Computed values

r²SCAN-D4//ωB97X-D3(BJ) gives the gas-phase dissociative ionization e⁻ + CoCp(CO)(NH3) → Co(CO)(NH3)⁺ + Cp + 2 e⁻ (remark: not checked against measurements; a ground state's spin is unsure) a thermochemical threshold energy at 0 K of 8.96 eV.
r²SCAN+rVV10 on rev-vdW-DF2 geometries gives an ordered monolayer of the thiol C12H23F3S (R-SH → RS* + ½ H2, R = 12,12,12-trifluorododecyl) on pristine (110) facet of Mo (1-molecule cell, 4.77 molecules/nm²) (remark: not checked against measurements) a reaction energy per molecule (from the uncoated surface and the gas, negative if favourable) of -3.67 eV and a work function of the uncoated surface of 4.76 eV.
DD-r²SCAN gives a substitutional sodium impurity at the hafnium site in m-HfO₂ (total spin moment of 2 μB in the +1 charge state and 1 μB in the 0 charge state) (remark: the same atoms are lower as another defect) a mass-weighted displacement ΔQ between the charge states (+1/0) of 4.92 amu^½ Å and a largest displacement of an atom between the charge states (+1/0) of 0.61 Å.
ωB97M-V//ωB97X-D3(BJ) gives the gas-phase dissociation IrCp(NMe3) → Ir(NMe3) + Cp (remark: not checked against measurements) a bond dissociation energy at 0 K of 3.46 eV.
ωB97X-D3(BJ) predicts that the gas-phase abstraction Cu(iPr-amd) + CH3 → Cu(CH3CH(CH3)NC(CH3)NC(CH3)CH3) + CH4 (iPr-amd: N,N'-diisopropylacetamidinate) has a C-H distance (reacting bond in the first reactant) of 1.11 Å, a C-H Mayer bond order (reacting bond in the first reactant) of 0.90, a Hirshfeld charge on the Cu in the first reactant of 0.36 e and a Hirshfeld charge on the C at the reaction site in the first reactant of -0.01 e.
rev-vdW-DF2 predicts that gaseous Ga2(tBu)4(C2H4N)2 (C2H4N has SMILES [CH-]=NC) (from the crystal with space group P21/c, 2 formula units per primitive cell) has a dipole moment of 0.00 D, a mean Ga-C bond length of 2.031 Å and a mean Ga-N bond length of 2.053 Å.
transition-state theory on r²SCAN+rVV10 gives the reaction MoCp2H2 → MoH(C5H5)2* + H* (MoCp2H2 = bis(cyclopentadienyl)dihydridomolybdenum) at a full inhibitor layer of acetic acid (bound by AcOH → C2H3O2* + ½ H2; 7.4 per nm²), less one molecule per cell, on bare W(110) (1.48 nm² cell, gas at 10 Pa) (remark: not checked against measurements; from a constrained structure, not a true saddle; its electronic state is in doubt; the inhibitors move aside, over an unknown barrier; with estimated vibrations) a log10 of the prefactor of the reaction from the adsorbed state in s⁻¹ (250 °C) of 12.2 and a log10 of the rate constant of the reaction from the adsorbed state in s⁻¹ (250 °C) of -18.9.
HISS predicts that O-site F in amorphous Ga-Zn mixed oxide ([Ga]:[Zn] = 1:5) (O site, original bond lengths 1.81 Å (Ga), 1.86 Å (Zn), 1.92 Å (Zn), Fermi energy at the CBM, relative to ½F₂ and ½O₂) (remark: a learned potential made the glass; not checked against measurements; one site in one model; the ion has left its site, so it's more like an interstitial near a neutral vacancy) has a formation energy (charge -1) of -0.14 eV.
ωB97X-D3(BJ) gives the transition state of the gas-phase ligand exchange Ir(acac)(CO)2 + AlI3 → IrI(CO)2 + Al(acac)I2 (singlet path, step 1 of 2; acac: acetylacetonate) a Al-O distance (bond that the reaction forms) of 1.81 Å and a Al-O Mayer bond order (bond that the reaction forms) of 0.70.
ωB97M-V//ωB97X-D3(BJ) gives the reactant complex of the gas-phase ligand exchange MoO2I2 + BH3 → MoH(O)2I + BH2I (singlet) (remark: not checked against measurements) an enthalpy at 298 K relative to the separated reactants of -80.0 kJ/mol.
CCSD(T)//ωB97X-D3(BJ) predicts that the gas-phase dissociative electron attachment e⁻ + WHF2 → WHF⁻ + F (remark: not checked against measurements; a ground state's spin is unsure) has a thermochemical threshold energy at 0 K of 4.59 eV.
transition-state theory on optB88-vdW//r²SCAN+rVV10 predicts that MoOCl4 adsorbed on O-covered TiN(111) (1 ML O in the sites the next N layer would occupy), 1/3 of the O carrying H (0.93 nm² of surface per supercell) (remark: not checked against measurements; includes a rearrangement of the surface) has a Arrhenius activation energy of molecular desorption (250 °C) of 1.79 eV, a log10 of the rate constant of molecular desorption in s⁻¹ (150 °C) of -3.2, a log10 of the rate constant of molecular desorption in s⁻¹ (250 °C) of 0.9, a log10 of the rate constant of molecular desorption in s⁻¹ (350 °C) of 3.6 and a log10 of the rate constant of molecular desorption in s⁻¹ (450 °C) of 5.6.
r²SCAN+rVV10 predicts that ZrCl₄ on unpassivated hexagonal La₂O₃(0001) (molecular adsorption, coverage 0.83 nm⁻²) (remark: not checked against measurements) has an adsorption energy (negative if bound) of -2.88 eV.
PBE0-D3(BJ) predicts that gaseous Fe(Me-amd)2 (Me-amd: N,N'-dimethylacetamidinato) (remark: a ground state's spin is unsure) has an energy of the triplet relative to the quintet of 27.6 kJ/mol and an energy of the broken-symmetry singlet relative to the quintet of 79.2 kJ/mol.
CCSD(T)//ωB97X-D3(BJ) predicts that Mo⁻ production from gas-phase MoCl by electron attachment with Cl atom loss (remark: not checked against measurements) has a thermochemical threshold energy at 0 K of 3.02 eV.
harmonic transition-state theory on optB88-vdW//rev-vdW-DF2 gives the dissociation of adsorbed SiHCl₂ into adsorbed SiCl₂ and H on Ni(111) (remark: the same calculation in rev-vdW-DF2 missed its lab check on barriers; the saddle is mainly another motion than the bond's breaking) a log10 of the forward rate constant in s⁻¹ (200 °C) of 12.1, a log10 of the forward rate constant in s⁻¹ (300 °C) of 12.2, a log10 of the forward rate constant in s⁻¹ (400 °C) of 12.2 and a log10 of the backward rate constant in s⁻¹ (300 °C, per site at unit coverages) of 6.8.
harmonic transition-state theory on r²SCAN+rVV10//rev-vdW-DF2 predicts that the surface step Nb(CH₃)₂* + H* ⟶ Nb(CH₃)* + CH₄* on NbSi₂(101̄2) terminated by Si (remark: the same calculation in rev-vdW-DF2 missed its lab check on barriers; the surface itself rearranges; the saddle is only one stage's, and another may be higher; the path may not begin at the reactant's pose; DFT didn't follow the whole path) has a log10 of the backward rate constant in s⁻¹ (300 °C, per site at unit coverages) of 1.0.
LAK on r²SCAN geometries gives a Zn atom (bonded to 5 O at 2.02 to 2.31 Å) in amorphous In-Ga-Zn oxide (In:Ga:Zn = 1:3:6) (defect-free, quenched sample 1) (remark: such values missed their lab check; a learned potential made the glass) a quadrupole coupling C_Q of ⁶⁷Zn of -17.1 MHz.
transition-state theory on r²SCAN+rVV10 (no better than guessing on published processes) gives the initial uptake of tricarbonyl(trimethylenemethane)ruthenium after the inhibitor trimethoxy(propyl)silane (100 Pa; a layer with a one-molecule gap in each cell wherever it stays) on TiSi₂(001) (C54, bare) vs. SiO₂ (amorphous, 4.1 OH/nm²) (10 Pa precursor partial pressure) (remark: this method missed its lab check on sticking probabilities; first steps on ideal surfaces, not a film's selectivity; one patch of a glass that a learned potential made; the reference surface relaxed to a lower form; the slab has a lower form; this approach missed its lab check on selectivity; uptake on TiSi2(001) is rough) a log10 of the uptake rate on TiSi2(001) over that on SiO2 (150 °C) of 7.6.
r²SCAN+rVV10 gives single F adatom on a freestanding 1T-HfS₂ monolayer (remark: depends on the cell's size; not checked against measurements) a formation energy when neutral (from F2 gas) of -1.63 eV.
scalar-relativistic r²SCAN predicts that an isolated pair of neutral Cl and Ru atoms (lowest electronic state found, head-on collision, by centre-of-mass energy) (remark: not checked against measurements) has a distance of closest approach (at 1000 eV) of 0.553 Å and a distance of closest approach (at 3000 eV) of 0.379 Å.
r2SCAN meta-GGA predicts that a Zn atom (bonded to 4 O; 1.94 Å from the defect) at an O vacancy (charge +2; the missing O was bonded to 2 Ga and 1 Zn; nearest metals Ga at 1.7 Å, Zn at 1.9 Å, Ga at 1.9 Å, Zn at 3.3 Å and In at 3.3 Å) in amorphous 1:1:2 indium-gallium-zinc oxide (remark: such values missed their lab check; a learned potential made the glass; the structure isn't a minimum in HSE06; includes a lasting rearrangement of the glass) has a quadrupole coupling C_Q of ⁶⁷Zn of -15.6 MHz and a field-gradient asymmetry η of 0.87.
r²SCAN+rVV10 gives the reaction RuO4 → RuO4 (which only trades O with the surface, and is left with no bond to it) on a-MoO₃ surface (4.1 OH nm⁻²) representing the native oxide of molybdenum (1.46 nm² of surface per supercell) (remark: not checked against measurements; a product has no bond to the surface, and might desorb; one patch of a glass that a learned potential made) a reaction energy (from the separated reactants to the adsorbed products) of -0.59 eV.
LC-ωPBE-D3(BJ)/SMD//B3LYP-D4 predicts that the cleavage of the Si–N bond of the silicon nitride cluster model Si(NH₂)₃-NH₂ by HF in aqueous solution (3 additional explicit water molecules, 1 M etchant, associative mechanism) (remark: this method missed its lab check; ωB97M-V's Si-N barriers are far below those from measured etch rates) has a Gibbs energy barrier at 25 °C (largest rise from the reactants or any minimum reached first) of 23.4 kJ/mol and a log10 of the Eyring rate per bond in s⁻¹ (25 °C, 1 mol/L of etchant) of 8.7.
scalar-relativistic r²SCAN predicts that a neutral Cl atom interacting with a neutral Zr atom in vacuum (pair energy minus the sum of the isolated-atom energies, lowest state found) (remark: not checked against measurements; r2SCAN's free Zr atom has a configuration that isn't the lowest in CCSD(T)) has an interaction energy (0.9 Å apart) of 189.9 eV, an interaction energy (1 Å apart) of 122.5 eV, an interaction energy (1.1 Å apart) of 79.64 eV, an interaction energy (1.2 Å apart) of 52.23 eV, an interaction energy (1.3 Å apart) of 33.77 eV and an interaction energy (1.4 Å apart) of 20.96 eV.
LAK on r²SCAN geometries predicts that an O atom (bonded to 2 Ga and 1 Zn; 3.30 Å from the defect) at interstitial H (charge -1; as a hydroxyl; nearest metals Ga at 2.6 Å, Ga at 2.7 Å, Zn at 2.8 Å, In at 2.9 Å and In at 3.0 Å) in low-density amorphous InGaZnO₄ (5.53 g/cm³) (remark: such values missed their lab check; a learned potential made the glass; metals trap two of the electrons, and in HSE06 such forms are almost never as stable as charge +1; includes a lasting rearrangement of the glass) has a quadrupole coupling C_Q of ¹⁷O of 4.92 MHz.
r²SCAN+rVV10//rev-vdW-DF2 predicts that CH₂C(O)CHCC_ads on ruthenium (101̄1) (remark: the same calculation in rev-vdW-DF2 missed its lab check) has a formation energy (against CH4(g), H2O(g) and H2(g)) of 4.71 eV.
r²SCAN on r²SCAN+rVV10 geometries gives one HCl molecule in densified SiO₂ glass (remark: not checked against measurements; the glass is a bond-switching model; for the intact gas, which may also react with the glass) a solution energy at the lowest site (from the free gas, negative if bound, median over 5 cells) of 0.24 eV.
PBEsol on r²SCAN geometries predicts that Rh on Ni's site in amorphous Ni60Nb40 (mean over sites) (remark: not checked against measurements; a learned potential made the glass; only 2 sites gave a value) has a substitution energy (against bulk Rh and bulk Ni) of -0.17 eV.
ωB97M-V//ωB97X-D3(BJ) predicts that gaseous Ti(OEt)⁺ (cation of: ethoxotitanium) has a ground-state spin multiplicity of 3.
PBE0-D3(BJ)//ωB97X-D3(BJ) gives the gas-phase dissociative electron attachment e⁻ + TeHCl → TeCl + H⁻ (remark: not checked against measurements) a thermochemical threshold energy at 0 K of 1.92 eV.
PW6B95-D3(BJ)//ωB97X-D3(BJ) predicts that the gas-phase abstraction WH2Cp2 + H → WHCp2 + H2 (remark: the same calculation in ωB97M-V missed its lab check on transition metals' reaction enthalpies; strong spin-orbit coupling is left out) has a reaction enthalpy at 298 K of -125.7 kJ/mol.